First-principles data

With ωB97M-V/SMD//B3LYP-D4, we obtain for Si–Ge bond oxidation in SiH₂(GeH₃)-GeH₃ (SiGe cluster model) by aqueous H₂O₂ (2 additional explicit water molecules, 1 M etchant, stepwise oxidation) (remark: this method missed its lab check) an electronic energy of the pre-reaction complex with respect to the separated reactants of -22.2 kJ/mol, an electronic energy of the first transition structure (Si–O formation accompanied by 2 H transfers) measured from the reactants at infinite separation of 70.1 kJ/mol, an electronic energy of the intermediate adduct with respect to the isolated reactants of 72.2 kJ/mol, an electronic energy of transition state 2 with respect to the isolated reactants, Ge-O formation, Si-Ge cleavage, O-O cleavage and H transfer of 92.3 kJ/mol and an electronic energy of the product complex relative to the isolated reactants of -452.1 kJ/mol.
Calculations on Si–Ge bond cleavage in SiH₂(GeH₃)-GeH₃ (a cluster model of SiGe) by F⁻ in aqueous solution (etchant at 1 mol/L, no additional explicit waters, associative path) with ωB97M-V/SMD//B3LYP-D4 (remark: this method missed its lab check; with so few waters the separated reactants lie too high, so the etchant seems too reactive) yield an electronic energy of the pre-reaction complex with respect to the separated reactants of -2.9 kJ/mol, an electronic energy of the intermediate adduct with respect to the isolated reactants of -57.0 kJ/mol and an electronic energy of the product complex relative to the isolated reactants of -35.5 kJ/mol.
Calculations on the aqueous cleavage of the Si-N bond of SiF3-N(CH3)SiH3 (a cluster model of SiCN) by HF with H3O⁺ (3 further explicit waters, etchant at 1 mol/L, its parts already together, associative path) with ωB97M-V/SMD//B3LYP-D4 (remark: this method missed its lab check) yield an electronic energy of the pre-reaction complex with respect to the separated reactants of -22.2 kJ/mol, a relative electronic energy of TS1 (Si–F formation and H transfer, separated reactants set to zero) of -18.4 kJ/mol, an Eel(INT1, adduct) − Eel(separated reactants) of -54.0 kJ/mol, an Eel(TS2, H transfer) − Eel(separated reactants) of -52.6 kJ/mol, an electronic energy of the adduct intermediate IM2 with respect to the separated reactants of -106.1 kJ/mol and an electronic energy of the product complex relative to the isolated reactants of -156.2 kJ/mol.
Calculations on the aqueous oxidation of the Si-Si bond of Si(OH)F-Si on an edge of a ten-atom cage cut from silicon and capped with H, as on a (100) face (a cluster model of silicon) by H2SO5 (3 further explicit waters, etchant at 1 mol/L, its parts already together, multistep oxidation) with ωB97M-V/SMD//B3LYP-D4 (remark: this method missed its lab check) yield an electronic energy of the pre-reaction complex with respect to the separated reactants of -41.7 kJ/mol, a relative electronic energy of TS1 (Si–O formation and H transfer, separated reactants set to zero) of 2.9 kJ/mol, an electronic energy of the intermediate adduct with respect to the isolated reactants of -11.8 kJ/mol, a ΔE(TS2) relative to separated reactants, Si-O formation with Si-Si and O-O cleavage and H transfer of 3.0 kJ/mol and an electronic energy of the product complex relative to the isolated reactants of -572.5 kJ/mol.
With ωB97M-V/SMD//B3LYP-D4, we obtain for Ge–H cleavage through H₃PO₄-assisted water attack on GeH₃-H in aqueous solution (explicit solvation by 3 extra waters, 1 molar etchant, direct channel, not via an adduct) (remark: this method missed its lab check) an electronic energy of the pre-reaction complex with respect to the separated reactants of -15.9 kJ/mol, a transition-state electronic energy relative to separated reactants, Ge-O bond making, Ge-H scission and 2 H transfers of 113.0 kJ/mol and an electronic energy of the product complex relative to the isolated reactants of -5.0 kJ/mol.
Calculations on the aqueous cleavage of the Si-O bond of Si(CH=CH2)(CH3)2-OSiH3 (a cluster model of a silylated oxide or low-k film) by HF2⁻ (3 further explicit waters, etchant at 1 mol/L, associative path) with ωB97M-V/SMD//B3LYP-D4 (remark: this method missed its lab check) yield an electronic energy of the pre-reaction complex with respect to the separated reactants of -28.8 kJ/mol, an electronic energy of the first transition structure (Si–F formation accompanied by 2 H transfers) measured from the reactants at infinite separation of 15.9 kJ/mol, an electronic energy of the intermediate adduct with respect to the isolated reactants of 7.5 kJ/mol, an electronic energy of TS2 (Si-O bond cleavage and H transfer) relative to the separated reactants of 11.1 kJ/mol and an electronic energy of the product complex relative to the isolated reactants of -33.7 kJ/mol.
Calculations on HF attack on a Ga(OH)₂(H₂O)-AsH₂ cluster representing GaAs with Ga–As bond rupture in aqueous medium (2 extra explicit H2O, [etchant] = 1 M, incoming ligand coordinates to the metal first) with ωB97M-V/SMD//B3LYP-D4 (remark: this method missed its lab check; includes the metal's uptake of water; the metal may hold too few waters) yield an electronic energy of the pre-reaction complex with respect to the separated reactants of -64.9 kJ/mol, an electronic energy of the first transition state relative to the separated reactants (Ga-F forms, Ga-O breaks and 2 H transfers) of -28.9 kJ/mol, a ΔE_elec of Int1 (incoming non-aqua ligand coordinated to the metal, bond not yet cleaved) relative to infinitely separated reactants of -90.2 kJ/mol, a TS2 electronic energy (3 × H transfer, vs. free reactants) of -2.6 kJ/mol, an Eel(INT2) − Eel(separated reactants) with the bond intact and a new non-H2O ligand on the metal of -56.2 kJ/mol and a ΔEel of the Ga–As bond-breaking transition state TS3 vs. separated reactants of -58.5 kJ/mol.
Calculations on Ge-Ge bond cleavage in GeH₂(GeH₃)-GeH₃ (a cluster model of germanium) by OH⁻ in aqueous solution (1 extra explicit H2O, 1 M etchant, direct path, no adduct) with ωB97M-V/SMD//B3LYP-D4 (remark: this method missed its lab check; with so few waters the separated reactants lie too high, so the etchant seems too reactive) yield an electronic energy of the pre-reaction complex with respect to the separated reactants of -15.0 kJ/mol, an electronic energy change from the separated reactants to the intermediate in which the bond is broken and the central atom bears a new group of 11.0 kJ/mol, an Eel(TS2, H transfer) − Eel(separated reactants) of 57.9 kJ/mol and an electronic energy of the product complex relative to the isolated reactants of -1.1 kJ/mol.
Calculations on the ring opening of SiF₂O(SiH₂O) (a cluster model for strained SiO₂) by H₃PO₄ in water at the Si–O bond of SiF₂-O (1 M etchant, 3 more waters treated explicitly, associative channel) with ωB97M-V/SMD//B3LYP-D4 (remark: this method missed its lab check) yield an electronic energy of the pre-reaction complex with respect to the separated reactants of -29.6 kJ/mol, an Eel(INT1, adduct) − Eel(separated reactants) of -73.5 kJ/mol, a TS2 electronic energy (2 × H transfer, vs. free reactants) of -53.6 kJ/mol, an electronic energy of the adduct intermediate IM2 with respect to the separated reactants of -85.5 kJ/mol, an apparent electronic barrier of the third transition state from the separated reactants, Si-O forms and H transfer of -45.9 kJ/mol and an electronic energy ΔE of the third reaction intermediate (adduct) measured from the separated reactants of -87.6 kJ/mol.
Calculations on H₃PO₄ attack on an AlF₂(H₂O)-OAl(OH)₂(H₂O) cluster representing Al₂O₃ with Al–O bond rupture in aqueous medium (3 extra explicit H2O, [etchant] = 1 M, incoming ligand coordinates to the metal first) with ωB97M-V/SMD//B3LYP-D4 (remark: this method missed its lab check; includes the metal's uptake of water; the metal may hold too few waters; forms with a further bridge, which can be much lower, were left out) yield an electronic energy of the pre-reaction complex with respect to the separated reactants of -135.9 kJ/mol, an Eel(TS1, Al-O formation) − Eel(separated reactants) of -117.8 kJ/mol, a ΔE(TS2, Al–O cleavage) relative to separated reactants of -105.4 kJ/mol and an electronic energy of the product complex relative to the isolated reactants of -130.8 kJ/mol.
With ωB97M-V/SMD//B3LYP-D4, we obtain for the SiH(GeH₃)(OH)-GeH₃ + HF₂⁻ + NH₄⁺ reaction (aqueous, Si-Ge cleavage, SiGe cluster model) (reactants plus 3 explicit H2O, preformed etchant complex conc. 1 M, associative mechanism) (remark: this method missed its lab check) an electronic energy of the pre-reaction complex with respect to the separated reactants of -41.5 kJ/mol, an Eel(TS1, Si-F formation) − Eel(separated reactants) of -10.5 kJ/mol, an Eel(INT1, adduct) − Eel(separated reactants) of -24.3 kJ/mol, a ΔE(TS2, Si–Ge cleavage) relative to separated reactants of -5.2 kJ/mol, an electronic energy of the post-cleavage intermediate Int2 (new ligand on the central atom) relative to the separated-reactant asymptote of -10.8 kJ/mol and an E(TS3) − E(separated reactants) for the step with 3 H transfers of 3.3 kJ/mol.